formula	space group	system	method	remark	result
Pt4In	-	(100) film, about 9 Å thick ({310} on the underlying cubic axes)	optB86b-vdW	-	DOS near EF (about ±0.2 eV) 0.912 states/eV per atom
Sn4SO7	R3	-	r2SCAN meta-GGA	doubtful	optical constant k at λ = 589 nm 0.210
copper nickel zinc telluride (Cu₂NiZnTe₄)	#121	P substitutional on Te (P_Te), 1 out of 16	MS0	-	DOS near EF (about ±0.4 eV) 0.663 states/eV per atom
Pd-Bi compound Pd₃Bi	#51	(100) face, 21.1 Å thick layer	AM05	-	DOS near EF (about ±0.2 eV) 0.484 states/eV per atom
Mg2Sc4Sn3Si	Amm2	-	DFT (PBEsol)	-	DOS near EF (about ±0.4 eV) 0.499 states/eV per atom; mixing enthalpy with respect to P4/mbm MgSc₂Sn₂ and P4/mbm MgSc₂Si₂ 20.49 meV/atom
Ta-Fe-Au compound TaFe₄Au	#216	-	r2SCAN meta-GGA	-	a 6.857 Å
Ba1 Ge4 Sb4 Sr1	#10	-	r2SCAN meta-GGA	-	mean Sr–neighbor distance (6 nearest neighbors) 3.378 Å; mean Ba–neighbor distance (6 nearest neighbors) 3.440 Å
Hf6PdIn2	P-62m	neutral In vacancy, 27-atom cell, from the pure elements	HSE06 hybrid DFT	doubtful: it includes the strain energy of another functional's geometry	formation enthalpy 2.65 eV
Sr-Ag compound Sr₂Ag	#140	(101) face, 15.8 Å thick layer	DFT (PBEsol)	-	γ_surf 0.45 J/m²
C1 S2 V2	#166	Bi substitutional on S (Bi_S), 1 out of 14	optB88-vdW	-	DOS near EF (about ±0.4 eV) 0.418 states/eV per atom
rubidium thallium cadmium selenide (RbTlCdSe₂)	#12	(010) face, 8.8 Å thick layer	HSE06 hybrid DFT	-	theoretical minimum direct energy gap 2.534 eV
Ca-Cu-Zn compound CaCu₄Zn₂	#139	(101) face, 7.8 Å thick layer	HSE12s	-	DOS near EF (about ±0.2 eV) 0.395 states/eV per atom
Cd2 Mg1 S1 Se2	#36	-	HSE06 hybrid DFT	-	E_f -1.01 eV/atom
beryllium lanthanum lutetium sulfide (BeLa₃LuS₇)	#173	P substitutional on S (P_S) (site 1 of 3), 1 out of 14	PBEsol+SOC	-	maximum atom-resolved spin moment 0.263 μB; maximum absolute site-resolved orbital moment m_orb 0.006 μB
silver vanadium fluoride (Ag₃VF₈)	#21	neutral Ag-site vacancy (v_Ag) (2-fold site), calculated in a cell of 36 atoms	DFT (PBEsol)	doubtful	net magnetic moment of the simulation cell (spin only) 0.610 μB
potassium cadmium tin sulfide (K₂CdSnS₄)	#5	(100) face, 7.1 Å thick layer	MACE-MPA-0 (machine-learned potential)	-	γ_surf 0.23 J/m²
potassium lithium zinc oxide (KLiZnO₂)	#12	(100) face, 9.3 Å thick layer	r2SCAN meta-GGA	-	conduction band minimum below the vacuum level 0.89 eV
YAsO	Imm2	-	SevenNet-l3i5 (machine-learned potential)	-	lowest ω_opt(Γ) (< 0 if imaginary) 60.98 cm^-1
lanthanum palladium gallium nitride (LaPdGaN)	#129	neutral Pd-site vacancy (V_Pd), 32-atom supercell, elemental reference states	PET-OMAD-S (machine-learned potential)	-	formation enthalpy 1.81 eV
Fe-Co-Pd-Ni compound Fe₅Co₃PdNi	#99	(110) face, 5.7 Å thick layer	vdW-DF	doubtful: it includes the strain energy of another functional's geometry	γ_surf 2.03 J/m²
Ag2 Ge1 Hg1 S2 Te2(110) surface	#42	6.0 Å thick layer	DFT-LDA	-	conduction band minimum below the vacuum level 4.42 eV
lithium molybdenum oxide (Li₄MoO₅)	#2	H substitutional on O (H_O) (site 2 of 5), 1 out of 20	HSE06 hybrid DFT	doubtful: differences from other cells or methods may come from unequal k-meshes, smearings or other settings	maximum atom-resolved spin moment 0.544 μB
Y-Zr-Zn compound YZr₂Zn₉	#12	Sc substitutional on Zr (Sc_Zr), 1 out of 6	optPBE-vdW	-	DOS near EF (about ±0.4 eV) 0.677 states/eV per atom
delafossite YCuO₂	#166	Co substitutional on Cu (Co_Cu), 1 out of 7	r²SCAN+rVV10	-	substitution energy 0.26 eV
Ti-Mo compound TiMo₂	#139	(110) face, 8.8 Å thick layer	DFT-LDA	-	WF 4.93 eV
Ba1 Ga1 Ge1 H1(112̄0) surface	#156	8.6 Å thick layer	DFT-LDA	doubtful: it includes the strain energy of another functional's geometry	γ_surf 0.93 J/m²
LaCuO3	R-3c	neutral La-on-Cu antisite, 40-atom cell	PBEsol+U	-	DOS near EF (about ±0.4 eV) 0.226 states/eV per atom
Pt-Ag-Ga compound Pt₂AgGa₂	#127	neutral Pt-site vacancy (V_Pt), calculated in a cell of 30 atoms	mBEEF	-	DOS near EF (about ±0.4 eV) 0.247 states/eV per atom
Sb1 Te1 Y2(112̄0) surface	#166	4.3 Å thick layer	DFT (PBEsol)	-	γ_surf 0.90 J/m²
SnGe3Se3Te	R3m	(11-20) surface, 6.1 Å film	HISS+SOC	-	valence band maximum below the vacuum level 5.37 eV
calcium palladium silicide (Ca₂Pd₃Si)	#166	neutral Ca-on-Pd antisite (Ca_Pd), 24-atom supercell, elemental reference states	HSE06 hybrid DFT	doubtful: it includes the strain energy of another functional's geometry	formation enthalpy 3.06 eV
Bi1 Sb1 Sn1 Zn1	#160	-	DFT-LDA	doubtful: it includes the strain energy of another functional's geometry	E_f 0.09 eV/atom